Task: estimate the r²SCAN+D3(BJ)-ATM result for Zn2OS (Cm).
Answer: heat of formation -1.26 eV per atom

Q: What does MACE-MPA-0 (machine-learned potential) give for Y2Hf2Ru3Ir (#107)?
A: The GH is 70.27 GPa, the VRH-averaged elastic modulus E is 183.7 GPa, the highest zone-center phonon frequency of the computed cell is 185.2 cm-1, the E_mix (ref. YHfIr2 and YHfRu2, both P4/mmm) is -25.14 meV/atom, the isotropic Poisson ratio (VRH) is 0.307 and the longitudinal sound velocity vl (polycrystalline) is 4.676 km/s.

Task: estimate the LDA result for Sr2Sc2O5 (C2/m) (remark: doubtful: it includes the strain energy of another functional's geometry).
Answer: heat of formation -3.49 eV per atom

Task: estimate the EAM (force field) result for Ti3Ag (#223).
Answer: lowest ω_opt(Γ) (< 0 if imaginary) 67.89 cm-1

Q: What does PET-MAD-S 1.6 (machine-learned potential) give for β-Ga2O3 (C2/m) (-0.8% uniaxial strain along [100])?
A: The strain energy is 0.359 meV/atom and the uniaxial normal stress (compression negative) is -1.368 GPa.

Task: estimate the PBEsol+DMFT result for Sc3Ru2Al (#123).
Answer: largest long-lived d-shell local moment in the paramagnetic state 0.000 μ_B, largest equal-time local magnetic moment of any d shell 1.437 μ_B and QP mass enhancement 1.048

Q: What does PBEsol give for Au3VTe4 (#215)?
A: The average volume per atom is 29.7 A^3/atom.

Task: estimate the HSE06 result for bcc titanium.
Answer: density of states N(E) averaged over approximately EF ± 0.2 eV 1.766 states/eV per atom and average Fermi velocity 3.679 10⁵ m/s

Task: estimate the optPBE-vdW result for ZrRuNiZn (#47).
Answer: density of states N(E) averaged over approximately EF ± 0.2 eV 0.215 states/eV per atom and average Fermi velocity 4.506 10⁵ m/s

Task: estimate the r²SCAN result for KNaTeBr6 (P312) (-0.5% uniaxial strain along [11-20]) (remark: without LO-TO splitting).
Answer: top zone-centre optical mode 196 cm-1

Q: What does PBEsol give for LiMoOsAl (#216) ((001) in-plane biaxial strain of -1.2%)?
A: The lowest ω_opt(Γ) (< 0 if imaginary) is 190.8 cm-1.

Q: What does r²SCAN+rVV10+SOC give for GeAs2Te4 (#166) ((0001) in-plane biaxial strain of +2.4%) (remark: doubtful)?
A: The strain energy is 9.049 meV/atom.